| Compound | System | Theory | Quadrupole coupling eQVzz/h of ²⁷Al [MHz] | Net spin on the atom (in its Voronoi cell) [electrons] |
|---|---|---|---|---|
| alpha-Al2O3 | N_O–N_O, charge +2, spin 1, about C1 symmetry, nucleus: Al with 4 O at 1.74 to 2.08 Å and 2 N at 1.94 to 2.08 Å, 1.94 Å from the atom with the most spin | DD-PBE0 on HSE06 geometries | 6.80 | 0.041 |
| AlN | N_i, charge +1, spin 1, about Cs symmetry, nucleus: Al with 4 N at 1.85 to 1.92 Å, 1.92 Å from the atom with the most spin | DD-PBE0 on HSE06 geometries | 15.0 | 0.035 |